DFT results

1. clean C54-TiSi2(001), In atom (bonded to Si of the surface) of reacted InCl3 (split into In (on Si) and 3 × Cl (on Ti)), adsorption density 0.64 nm⁻²: r²SCAN+rVV10 (remark: the thin slab distorts; the surface is metastable, as it has a lower form; other products may be lower) bond length In-Si (to the surface) 2.91 Å, height above the adsorbate-free surface's top heavy atom 2.9 Å